SnGe2O6 (C2) by PBE → electron effective mass 0.42 electron masses